Calculated properties

Formula, Symmetry, Method, Elastic tensor component C33 [GPa], Elastic tensor component C44 [GPa], Hill-averaged Poisson ratio, Polycrystalline longitudinal elastic wave velocity vl [km s⁻¹], S-wave velocity of the polycrystalline material [km s⁻¹], θD from elastic constants [K]
Nb8 Ta1, I4/mmm, PBEsol, 266.3, 20.84, 0.414, 4.857, 1.861, 241.9